First-principles data

With AM05, we obtain for CsBeSb in P-6m2, no. 187 an elastic Debye temperature of 222.2 K.

Calculations on K4PtP2S8 in P-1, no. 2 with PBEsol yield an elastic Debye temperature of 180.7 K.

Calculations on Ba6MoWO12 in R-3, no. 148 with PET-OMat-S (machine-learned potential) yield an elastic Debye temperature of 263.6 K.

Calculations on CdCu in P-6m2 with PBEsol yield an elastic Debye temperature of 250.1 K.

Calculations on Ca6Si2SO in C2/m, no. 12 with MACE-MPA-0 (machine-learned potential) yield an elastic Debye temperature of 357.2 K.

Calculations on Ta5Pd in Cmmm, no. 65 with PBEsol yield an elastic Debye temperature of 271.6 K.

With r2SCAN, we obtain for thallium(I) nitrate in R3m, no. 160 (remark: doubtful: it relaxed to a cell whose proportions differ from the given one's by over 8%) an elastic Debye temperature of 144.2 K.

With PBE0, we obtain for Fr2PI4Br in I4mm, no. 107 an elastic Debye temperature of 81.19 K.

With PET-OMAD-S (machine-learned potential), we obtain for In2GaSb3 in Imm2, no. 44 an elastic Debye temperature of 205.5 K.

With optB88-vdW, we obtain for Lu3FeSb in Pm-3m, no. 221 an elastic Debye temperature of 193.6 K.

Calculations on Rb2KCl3 in P-3m1, no. 164 with PBEsol yield an elastic Debye temperature of 189.3 K.

Calculations on Rh2ZnAl in P4/mmm, no. 123 with PBEsol yield an elastic Debye temperature of 468.0 K.

Calculations on Li2CrOBr5 in Cm, no. 8 with PBEsol yield an elastic Debye temperature of 138.4 K.

With PBEsol, we obtain for SrNiAgZn2 in Cmcm, no. 63 an elastic Debye temperature of 217.7 K.

Calculations on CSi4 in C2/m, no. 12 with PET-OMAD-S (machine-learned potential) yield an elastic Debye temperature of 676.1 K.

With PBEsol, we obtain for GeN3Cl in P21/m an elastic Debye temperature of 194.2 K.

Calculations on TaRh in P4/mmm with BEEF-vdW yield an elastic Debye temperature of 318.5 K.

With PBEsol, we obtain for HfTi2GeO8 in Cmmm, no. 65 an elastic Debye temperature of 645.1 K.

Calculations on MgCd2ZnSe4 in P-42m, no. 111 with PBEsol yield an elastic Debye temperature of 211.5 K.

Calculations on Au3Co2NiO6 in C2/m, no. 12 with SevenNet-l3i5 (machine-learned potential) (remark: not the ground state) yield an elastic Debye temperature of 290.8 K.

Calculations on Ca5Se4Te in I4/m, no. 87 with WC yield an elastic Debye temperature of 313.6 K.

With PBEsol, we obtain for Be2Cd3S3Se2 in R3m, no. 160 an elastic Debye temperature of 245.2 K.

With LDA, we obtain for Tl2ZnGeS4 in I-42m, no. 121 an elastic Debye temperature of 195.4 K.

Calculations on In4GaSb5 in Imm2, no. 44 with PET-OMat-S (machine-learned potential) yield an elastic Debye temperature of 188.8 K.